Calculations on Re on Al's site in α-Al2O3 (R-3c) (charge +1, spin 3/2, about C3 symmetry, nucleus: Re with 6 O at 1.98 to 2.02 Å, part of the defect and with the most spin) with DD-PBE0 on HSE06 geometries (remark: transition-metal guests' couplings missed their lab check; the orbital term is left out, and may be large) yield an axial ¹⁸⁷Re hyperfine coupling b (A∥ = a + 2b) of 4.15 MHz.
Calculations on Re on Mg's site in MgO (Fm-3m) (charge +1, spin 1, about D4h symmetry, nucleus: Re with 6 O at 2.06 to 2.13 Å, part of the defect and with the most spin) with PBEsol on HSE06 geometries (remark: transition-metal guests' couplings missed their lab check; the orbital term is left out, and may be large) yield an axial ¹⁸⁷Re hyperfine coupling b (A∥ = a + 2b) of 115 MHz.